Simulation summary

Calculations on Mg3Sb4S9 in C2/m with r²SCAN+rVV10 yield an E_form of -0.8 eV per atom.